Simulation summary

2H-carborundum (space group P63mc, No. 186), at 12 GPa, started as wurtzite | revTPSS | enthalpy relative to the P63mc (form 1) structure 4.32 meV/atom